First-principles data

Compound  Symmetry  Theory  Arithmetic mean of the Voigt and Reuss shear moduli [GPa]  Aggregate Young's modulus Y (VRH) [GPa]  Elastic tensor component C11 [GPa]  Elastic tensor component C12 [GPa]  Elastic tensor component C13 [GPa]  Elastic tensor component C33 [GPa]
InSc2N3  P-3m1  SevenNet-l3i5 (machine-learned potential)  98.78  250.4  336.1  115.3  99.95  316.4
ZnCdK2P2  P-6m2  PET-MAD-S 1.6 (machine-learned potential)  25.91  63.59  109.5  37.13  12.35  47.04